Simulation summary

## gaseous ZnH(NEt2), name: (diethylamido)hydridozinc
binary-encounter-Bethe (BEB) theory on G0W0 levels//ωB97X-D3(BJ) results
remark: not checked against measurements
electron energy at the peak of the ionization cross section: 78 eV

## corundum (aluminum oxide), W interstitial (Wᵢ), net spin 0 μB at charge +4 and 1 μB at charge +3
DD-r²SCAN results
remark: the same atoms are lower as another defect; one charge is never the lowest (negative U); the spin is unsure; a lower electronic state was found; it has rearranged away from the named sites
mass-weighted displacement ΔQ between the charge states (+4/+3): 2.70 amu^½ Å
largest displacement of an atom between the charge states (+4/+3): 0.19 Å

## single Ca atom on Se-deficient freestanding monolayer 1T-PtSe₂, with a closest pair of Se atoms removed from the top and bottom surfaces
r²SCAN+rVV10 results
remark: this method missed its lab check
binding energy (at its deepest site, against the free atom, positive if bound): 5.11 eV
energy relative to the free atom (at the transition state for passing through): -3.77 eV
energy relative to bulk Ca (at its deepest site): -2.88 eV
energy relative to bulk Ca (at the transition state for passing through): -1.54 eV
energy relative to an adatom on the pristine sheet (at its deepest site): -2.21 eV
energy relative to an adatom on the pristine sheet (at the transition state for passing through): -0.87 eV

## SnF₄(001) slab, reaction Sn(dmae)2* + 2 F* → Sn vacancy + SnF2(dmae)2(g) (dmae = 2-dimethylaminoethoxide) at a top Sn atom (originally bonded to 6 F), 1.65 nm² cell
rev-vdW-DF2//r²SCAN+rVV10 results
remark: not checked against measurements
desorption energy of the etch product: 3.69 eV

## amorphous In-Ga oxide (In:Ga = 1:2), Ga atom (bonded to 5 O; to 4 O without the defect; 2.53 Å from the defect) at interstitial H (charge -1; as a hydroxyl; nearest metals Ga at 2.4 Å, Ga at 2.5 Å, Ga at 2.6 Å, Ga at 2.6 Å and In at 2.8 Å)
r2SCAN results
remark: not checked against measurements; a learned potential made the glass; metals trap two of the electrons, and in HSE06 such forms are almost never as stable as charge +1; includes a lasting rearrangement of the glass; without the cell's charged background, about 0.2 eV higher per unit of positive charge; with the core hole its sign may differ
initial-state Ga 1s binding-energy shift (relative to its element's mean in the defect-free film): -0.44 eV
initial-state Ga 1s binding-energy shift (relative to the same atom without the defect): -0.17 eV

## the reaction CH3CH2I* → CH3CHI* + H* on Ru(0001) precovered with 4.9 C2H5 per nm², 1.02 nm² cell
RPBE//rev-vdW-DF2 results
remark: the layer has a lower arrangement that the search missed; the barrier may be too high, as the path starts above the reactants' lowest state; the layer rearranges into a higher form than its reference, and a lower one may exist; the search may have missed a lower arrangement of the layer; a reactant or product has no intact minimum
energy of the transition state relative to the gas-phase reactant: 2.46 eV

## amorphous ternary oxide containing indium and zinc in a mole ratio of 1 to 5, In atom (neighbours O at 2.13, 2.13, 2.15, 2.19 and 2.20 Å; nearest metal Zn at 2.96 Å; 5.37 Å from the defect) at an O vacancy with one H 2.0 Å away (charge 0; as H on metal; the missing O was bonded to 4 Zn; the metals nearest to the vacant site are Zn at 1.9 Å, Zn at 1.9 Å, Zn at 2.3 Å, Zn at 2.4 Å and Zn at 3.4 Å)
LAK on r²SCAN geometries results
remark: a learned potential made the glass; it may ionize in a larger cell; this form is never the stable one in HSE06
net s spin on the atom (in its PAW sphere): 0.002 electrons
net p spin on the atom (in its PAW sphere): 0.001 electrons
net d spin on the atom (in its PAW sphere): 0.000 electrons

## Pca2_1 Hf₀.₅Zr₀.₅O₂(111) ferroelectric capacitor with Rh(111) electrodes under short-circuit boundary conditions, 6 cation planes thick, ordered alloy, fcc Rh strained to fit the film, abrupt single-domain model, polarization counted from cubic fluorite, with 1/2 O removed and 1/2 F added for each outermost cation at its top interface, at the bottom electrode
PBEsol on r²SCAN+rVV10 geometries results
remark: the same calculation in r2SCAN+rVV10 missed its lab check; includes any change in the interface's bonding
change in the electron barrier on polarization switching (pointing away from the electrode minus toward it): -0.13 eV

## Hf_Al near the a-HfO₂/a-Al₂O₃ interface, 0.4 Å into the amorphous Al2O3 from interface 1, at a site bonded to 5 O
TASK results
remark: one site in one model; not converged with the cell's size; the same calculation in HSE06 missed its lab check
transition level above valence band of amorphous HfO2 (+1/0): 4.04 eV
transition level above valence band of amorphous HfO2 (0/-1): 4.26 eV

## interstitially incorporated Mg in amorphous Si₄O₅N₂, Fermi level at mid-gap
r²SCAN+rVV10 on r²SCAN geometries results
remark: not checked against measurements; a learned potential made the glass; no lower charge was tried
most stable charge state: 0.00 e

## amorphous InGaZnO_x (In/Ga/Zn molar ratio 1/3/6), In atom (with a share of the trapped electrons; neighbours O at 2.18, 2.19, 2.22 and 2.41 Å; nearest metal Zn at 2.59 Å; 2.67 Å from the defect) at interstitial H (charge -1; as a hydroxyl; nearest metals Zn at 2.4 Å, Zn at 2.4 Å, Ga at 2.6 Å, In at 2.7 Å and Ga at 3.0 Å)
r2SCAN results
remark: not checked against measurements; a learned potential made the glass; metals trap two of the electrons, and in HSE06 such forms are almost never as stable as charge +1; includes a lasting rearrangement of the glass; without the cell's charged background, about 0.2 eV higher per unit of positive charge; with the core hole its sign may differ
initial-state In 1s binding-energy shift (relative to its element's mean in the defect-free film): 0.06 eV
initial-state In 1s binding-energy shift (relative to the same atom without the defect): -0.23 eV

## FeF₃(011̄2) at its fivefold site, reaction Fe(CH3)* + F* + Al(CH3)3(g) → Fe(CH3)2* + AlF(CH3)2(g) at a top Fe atom (originally bonded to 5 F), 1.33 nm² cell
rev-vdW-DF2//r²SCAN+rVV10 results
remark: not checked against measurements; a state may be metastable; its electronic state is in doubt
reaction energy of the ligand's uptake: -0.36 eV

## amorphous InGaZnO_x (In/Ga/Zn molar ratio 2/1/3), O atom (bonded to 3 In and 1 Zn at 1.99 to 2.21 Å) (the lower in coupling of 2 such), defect-free, quenched sample 5
HSE06 on r²SCAN geometries results
remark: such values missed their lab check; a learned potential made the glass
quadrupole coupling C_Q of ¹⁷O: -3.17 MHz

## the reaction Co(iPr-dad)2(g) + 2 SiCl4(g) + 2 H2(g) → CoSi2(s) + 6 C2H4(g) + 4 HCN(g) + 8 HCl(g), iPr-dad: 1,4-diisopropyl-1,4-diazabutadiene
ωB97M(2) with measured sublimation enthalpies and rev-vdW-DF2's formation energy of the solid results
remark: the same calculation in ωB97M-V missed its lab check
reaction enthalpy at 298 K: 13.70 eV

## gaseous Ti(O)H, name: hydridooxotitanium
G0W0@ωB97X-D3(BJ)//ωB97X-D3(BJ) results
remark: not checked against measurements
binding energy of occupied level 1 (counted from the highest, with levels of like energy grouped): 8.1 eV
binding energy of occupied level 2 (counted from the highest, with levels of like energy grouped): 9.7 eV
binding energy of occupied level 3 (counted from the highest, with levels of like energy grouped): 11.4 eV
binding energy of occupied level 4 (counted from the highest, with levels of like energy grouped): 11.5 eV
binding energy of occupied level 5 (counted from the highest, with levels of like energy grouped): 26.5 eV

## amorphous SiO₂ with an amorphous HfO₂ overlayer, Hf atom (bonded to 1 H at 1.83 Å and 6 O at 2.05 to 2.38 Å; bonded to the added H; 0.1 Å into the amorphous SiO2 from the interface) at interstitial H (charge -1; 1.8 Å into the amorphous SiO2 from the interface) in a stack
r²SCAN ΔSCF on HSE06 geometries results
remark: atoms' shifts narrowly missed their lab check; one small model of the interface; the frozen core made Hf's shifts 21% too large in test molecules; includes this model's interface dipole
core-level Hf 4f binding-energy shift (relative to the mean line inside the amorphous HfO2 without the defect): -0.18 eV

## monoclinic ZrO2 in P21/c, Ag on Zr's site, charge 0, spin 1/2, about C1 symmetry, nucleus: Zr with 7 O at 2.08 to 2.18 Å, 2.08 Å from the atom with the most spin
HSE06 results
remark: a lower, rearranged state exists; the isotropic part is numerically unsure by about 3 MHz; the isotropic part lacks core polarization
principal ⁹¹Zr hyperfine value (smallest in size): 12.7 MHz
principal ⁹¹Zr hyperfine value (middle in size): 13.8 MHz
principal ⁹¹Zr hyperfine value (largest in size): 14.5 MHz

## TiSi₂O₆ glass, one CO2 molecule, at one cell's lowest site, centred 3.13 Å from the nearest atom of the undisturbed glass, closest contact O to Ti 2.54 Å
r²SCAN on r²SCAN+rVV10 geometries results
remark: not checked against measurements; a learned potential made the glass; for the intact gas, which may also react with the glass
solution energy (from the free gas, negative if bound): -0.31 eV

## CH₂N adsorbed on Si-terminated Mo₃Si(110) precovered with 11.8 N per nm², 1.35 nm² cell
r²SCAN+rVV10//rev-vdW-DF2 results
remark: the same calculation in rev-vdW-DF2 missed its lab check on clean surfaces; the surface itself rearranges; the layer rearranges into a higher form than its reference, and a lower one may exist; the layer has a lower arrangement that the search missed; may include a further rebuilding of the surface
formation energy (against CH4(g), NH3(g) and H2(g)): 1.03 eV
change in adsorption energy from the clean surface (positive if weaker): -0.23 eV

## Nb3Al in Pm-3n, free-standing 0.49 nm thick (111) film, 7 atomic layers, both faces Al-terminated, 300 K, current along [1-21]
r2SCAN results
remark: not checked against measurements
ballistic conductance per width: 2.71 G₀/nm
ballistic conductance per cross-sectional area: 0.431 ×10¹⁵ S/m²
ratio to the bulk's ballistic conductance per area: 0.425
ratio to the bulk's conductivity (at the same constant relaxation time): 0.390

## Ni in place of one Ti atom 0.6 Å below the Si/Ti-terminated C54-TiSi2(131) surface, axes a < b < c
rev-vdW-DF2 results
height of Ni above the clean surface's top atoms: -0.94 Å
displacement of Ni from the lattice site: 0.34 Å
distance from Ni to the nearest Si: 2.38 Å
Bader charge of Ni: -0.34 e
largest displacement of a host atom: 0.23 Å

## amorphous InGaZnO_x (In/Ga/Zn molar ratio 2/3/1), O atom (bonded to 1 In, 1 Ga and 1 Zn at 1.81 to 2.08 Å), defect-free, quenched sample 7
r2SCAN results
remark: such values missed their lab check; a learned potential made the glass
quadrupole coupling C_Q of ¹⁷O: -5.21 MHz
field-gradient asymmetry η: 0.85

## Zn on Hf's site near the interface of amorphous HfO2 on amorphous InGa3Zn2O8, 2.5 Å into the amorphous HfO2 from interface 2, at a site bonded to 6 O
TASK results
remark: one site in one model; includes a wider rearrangement of the stack; involves a charge at which the stack's own anions bond to each other; not converged with the cell's size; the same calculation in HSE06 missed its lab check
effective correlation energy U (charge +1): -1.01 eV
effective correlation energy U (charge 0): 1.39 eV
effective correlation energy U (charge -1): -0.75 eV

## dissociative electron capture by isolated Sb(tBu)Cl₂ molecules forming SbCl₂⁻ plus the tert-butyl radical
ωB97M-V//ωB97X-D3(BJ) results
remark: not checked against measurements; a ground state's spin is unsure
thermochemical threshold energy at 0 K: 0.36 eV

## reaction Cu(hfac)2(g) + CH3CH2OH(g) → Cu(s) + 2 Hhfac(g) + CH3CHO(g), Hhfac: hexafluoroacetylacetone (enol), hfac: hexafluoroacetylacetonate
RPBE//rev-vdW-DF2 results
remark: this method missed its lab check, putting depositions too far uphill
electronic reaction energy: -0.21 eV
reaction free energy with each gas at 1 bar (200 °C): -1.26 eV
reaction free energy with each gas at 1 bar (300 °C): -1.44 eV
reaction free energy with each gas at 1 bar (400 °C): -1.63 eV

## clean GaSb (110) facet, reaction PH3(g) → PH2* + H* (dissociative adsorption; PH2 goes to the Ga atom and H to the Sb atom) at two bonded surface atoms (bare Ga and bare Sb), 1.58 nm² cell
transition-state theory on rev-vdW-DF2//r²SCAN+rVV10 results
remark: r2SCAN+rVV10 missed its lab check on barriers
log10 of the rate of crossing the barrier in s⁻¹ (from the gas at 1 Torr, per free site, 400 °C): -2.3
log10 of the rate of crossing the barrier in s⁻¹ (from the gas at 1 Torr, per free site, 550 °C): -1.3
log10 of the rate of crossing the barrier in s⁻¹ (from the gas at 1 Torr, per free site, 700 °C): -0.6
log10 of the rate constant of crossing the barrier in s⁻¹ (from the adsorbed state, 400 °C): 3.6
log10 of the rate constant of crossing the barrier in s⁻¹ (from the adsorbed state, 550 °C): 5.3
log10 of the rate constant of crossing the barrier in s⁻¹ (from the adsorbed state, 700 °C): 6.5

## gaseous Ru(C2H4)(CO)4⁻, doublet, in loosely held pieces, anion of: tetracarbonyl(ethylene)ruthenium
ωB97X-D3(BJ) results
zero-point energy: 2.267 eV

## tetragonal diplatinum silicide in I4/mmm, in shear on (011) along [100], other stresses relaxed
r2SCAN results
strain normal to the plane (at 8.3% shear strain): 0.1 %

## amorphous In-Ga oxide (In:Ga = 1:5), Ga atom (bonded to 4 O; 3.71 Å from the defect) (the higher in shift of 2 such) at interstitial H (charge +1; as a hydroxyl; nearest metals Ga at 2.5 Å, Ga at 2.6 Å, In at 2.8 Å, Ga at 2.8 Å and In at 2.9 Å)
r2SCAN results
remark: not checked against measurements; a learned potential made the glass; without the cell's charged background, about 0.2 eV higher per unit of positive charge; with the core hole its sign may differ
initial-state Ga 1s binding-energy shift (relative to its element's mean in the defect-free film): 0.41 eV
initial-state Ga 1s binding-energy shift (relative to the same atom without the defect): 0.03 eV

## tetragonal Ru₂Al₃ in I4/mmm, Cr incorporated on the Ru sublattice (CrRu)
optB86b-vdW on r²SCAN geometries results
remark: not checked against measurements
solution energy (against bulk Cr and bulk Ru): 1.54 eV

## cubic ordered Ga₀.₈₇₅Al₀.₁₂₅As in F4̄3m, Sr incorporated on the Al sublattice (SrAl), an ordered alloy, with the pure elements as reservoirs
rev-vdW-DF2 with HSE06 band edges results
remark: not converged with the cell's size; not checked against measurements
formation energy with Fermi level in mid gap: 1.40 eV
most stable charge with Fermi level in mid gap: -1 e

## cubic tungsten in Im3̄m, random distribution of Re on the W sublattice, 25.0 per 100 lattice sites
PBEsol results
density of states at the Fermi level: 0.69 states/(eV atom)